## InN0.933P0.067 in #186, statistically disordered mixed crystal
r2SCAN meta-GGA results
E_f: -0.08 eV/atom

## WS1.487O0.513 in #160, statistically disordered mixed crystal
r²SCAN+rVV10 results
E_f: -1.17 eV/atom

## As2S2.833O0.167 in #14, statistically disordered mixed crystal
r²SCAN+rVV10 results
E_f: -0.21 eV/atom

## YMgZn0.238Al0.762 in #189, statistically disordered mixed crystal
r2SCAN meta-GGA results
E_f: -0.35 eV/atom

## Y0.5Sr0.5Ge in Cmcm, random alloy
r2SCAN meta-GGA results
E_f: -0.77 eV/atom

## Ta5Si1.5Ga1.5 in #140, statistically disordered mixed crystal
r2SCAN meta-GGA results
E_f: -0.53 eV/atom

## Ca2Cu6P5 in I4/mmm
r2SCAN meta-GGA results
E_f: -0.55 eV/atom

## Mn(CO3)2 in #148
r²SCAN+U+rVV10 results
E_f: -1.50 eV/atom